[r2SCAN with half a core hole] amorphous InGaZnO₄ cooled from the melt at 270 K/ps, O atom (neighbours Ga at 1.79 Å (which has 4 O), Ga at 1.88 Å (5 O), Zn at 2.01 Å (5 O)), defect-free, quenched sample 4, rearranged to a lower form, 1 eV broadening, energy scale calibrated to ZnO's measured peak (remark: not checked against measurements; a learned potential made the glass): O K-edge absorption cross section at the 1st of 2 peaks = 1.39 Mb, O K-edge absorption cross section at the 2nd of 2 peaks = 0.80 Mb